Simulation summary

polar o-ZrO2 with 6.25% of the cations replaced by Ga and 1.56% of the O sites left vacant as compensation, (111) film, -1% biaxial strain, Zr30Ga2O63 SQS cell, homogeneous polarization switching via Pbcm with O crossing the cation planes | r²SCAN+rVV10 (remark: not checked against measurements; the polar phase is strongly distorted) | switching barrier E_b: 117.0 meV per formula unit | ΔE between final and initial polarization states, E_final − E_initial, with dopants kept on their original sites: 8.4 meV per formula unit | switched charge density along c divided by two (P_s): 74.9 μC/cm2 | spontaneous polarisation normal to the film surface, P_s,⊥: 44.4 μC/cm2